DFT results

Q: What does r2SCAN give for hexagonal Y2Ni3Al (P6_3/mmc, hexagonal)?
A: The ΔEf is -0.47 eV/atom.